formula; space group; case; functional; unit-cell parameter a [Å]; c-axis length [Å]; doped-site bond distance d_avg, averaged over the 7 nearest neighbours [Å]; ΔV/V (per-atom volumes) [%]
LaAl₃Ge₂; P6₃/mmc; Zn_Al (7-fold site), 1 of 18 replaced; DFT-r2SCAN; 4.546; 13.41; 2.723; -0.410